Calculated properties

| crystal | space group | system | functional | remark | result |
|---|---|---|---|---|---|
| 4H-SiC | P63mc | B on C's site next to a vacancy of C, on the quasi-cubic site of C and the quasi-cubic site of C, net spin 1 μB at charge 0 and 0 μB at charge -1 | r²SCAN | this method missed its lab check | acceptor ionization energy (1−/0) 1.69 eV; (1−/0) charge transition level below the CBM 0.91 eV |
| Si–Si acid hydrolysis of SiH(SiH3)F-SiH3 (silicon cluster model, aqueous, with H3O⁺) | - | 3 added explicit waters, c(etchant) = 1 mol/L, direct no-adduct path instead of the lowest path located | LC-ωPBE-D3(BJ)/SMD//B3LYP-D4 | this method missed its lab check; probably too high, as the hydronium must stay beside the bond | effective activation Gibbs energy at 25 °C (maximum rise above the lowest preceding minimum, reactants included) 172.4 kJ mol⁻¹ |
| alpha-aluminium oxide | - | Te incorporated on the O sublattice (Te_O), net magnetization 0 μB (q = +4), 1 μB (q = +3) | r²SCAN | it has rearranged away from the named sites; one charge is never the lowest (negative U); an unsure charge correction; such energies were too low in their lab check | vertical transition energy for radiative electron capture, initial charge state +4 3.02 eV; vertical electron photoionization energy of the defect in charge state +3 6.04 eV; vertical emission energy for radiative capture of a hole by the defect in charge state +3 1.11 eV; vertical excitation energy from the VBM to the defect level, initial charge state +4 4.13 eV |
| hafnium zirconate | #7 | Al–W defect pair (Al_Zr–W_Hf), ordered alloy, lowest-energy configuration for each charge state | r²SCAN | the supercell may bias an open shell's anisotropy; not checked against measurements | lowest of the three principal elastic dipole components, charge -1, Fermi level pinned to the VBM (positive = lattice dilation) -11.9 eV; intermediate principal double-force moment of the defect (elastic dipole, positive = expansive), charge -1, Fermi level at the top of the valence band -9.2 eV; maximum eigenvalue of the elastic dipole tensor Pij for q = -1 and EF = E_VBM (positive = expansive) 1.7 eV |
| rearranged form of bare monoclinic HfO2(001), then modified (added HCl: 0.9 per nm²) | - | recoil ejection of Cl from the surface, T = 0 K, cell area A = 1.06 nm², outward recoil ⊥ surface, Cl bound to 2 substrate Hf atoms, height −0.86 Å relative to the topmost atom | HSE06 on r²SCAN geometries | not checked against measurements | unrelaxed removal energy of neutral Cl (all atoms fixed) 5.78 eV |
| Si(110) with a monolayer of H (one on each outermost Si atom) | - | etch step Br2(g) → Br (on a further Si) + Br (on the site's own Si), with the surface's Si-Si parted, and Si-H formed (the first reaction of Br2 near the Si-H end group's bond of (*Si)(*SiH)2SiH), 1.25 nm² surface cell | r²SCAN+rVV10 | - | transition-state shift in the cell's outward dipole moment, referenced to the surface before the step -1.21 e Å; Hirshfeld charge on the reacting Si atom at the transition state 0.09 e; Hirshfeld charge on the reacting H atom at the transition state -0.04 e; change in the slab's outward dipole per simulation cell from the unreacted surface to the products before desorption -0.57 e Å |
| the aqueous oxidation of the Ge-Ge bond of GeH(GeH3)(OH)-GeH3 (a cluster model of germanium) by H2O2 with NH3 | - | 3 further explicit waters, etchant at 1 mol/L, its parts already together, one-step oxidation | ωB97M-V/SMD//B3LYP-D4 | this method missed its lab check | G_rel of the reactant complex (RC) at 25 °C, with the infinitely separated reactants set to zero 19.4 kJ mol⁻¹; ΔGTS relative to separated reactants, 2 Ge-O bond formations, Ge-Ge scission, O-O scission and H transfer, 25 °C 113.6 kJ mol⁻¹; Gibbs free energy of the product complex relative to the separated reactants at 25 °C -347.7 kJ mol⁻¹ |
| amorphous indium gallium zinc oxide with an atomic ratio of In:Ga:Zn = 1:2:1 | - | O atom (bonded to 1 Ga and 3 Zn; 3.15 Å from the defect) at an O vacancy (charge +2; the missing O was bonded to 2 Ga and 1 Zn; nearest metals Ga at 1.9 Å, Zn at 2.3 Å, Ga at 2.6 Å, Zn at 3.2 Å and Zn at 3.2 Å) | HSE06 on r²SCAN geometries | such values missed their lab check; a learned potential made the glass; the sign means little, as η is near 1 | C_Q (e²qQ/h) of ¹⁷O -2.69 MHz |